formula	symmetry	case	method	lowest ω_opt(Γ) (< 0 if imaginary) [cm^-1]
MnCo2Ge	Fm-3m	-3% biaxial strain in the (001) plane	PET-OMat-S (machine-learned potential)	209.9